DFT results

Q: What does MACE-MPA-0 (machine-learned potential) give for Co$_{4}$Fe$_{3}$ in I4/mmm, No. 139?
A: The frequency of the lowest Γ-point optical mode (negative values denote imaginary frequencies) is 123.5 cm-1.

Q: What does PET-OMat-S (machine-learned potential) give for Al$_{3}$CuPd$_{2}$ in P$\bar{3}$m1, No. 164?
A: The frequency of the lowest Γ-point optical mode (negative values denote imaginary frequencies) is 83.35 cm-1.

Q: What does MACE-MPA-0 (machine-learned potential) give for In$_{2}$O$_{6}$SnSr in R$\bar{3}$, No. 148?
A: The frequency of the lowest Γ-point optical mode (negative values denote imaginary frequencies) is 95.12 cm-1.

Q: What does DFT-PBEsol give for HfMgSb in P4/nmm, No. 129?
A: The frequency of the lowest Γ-point optical mode (negative values denote imaginary frequencies) is 92.29 cm-1.